DFT results

* single layer of NbOI<sub>2</sub>-type NbOBr<sub>2</sub>, at +4% strain along the metal-oxygen chain axis with the other axis held, uniform polarization reversal at fixed lattice: GGA-PBEsol (remark: not checked against measurements) switching barrier 158.22 meV per 8-atom cell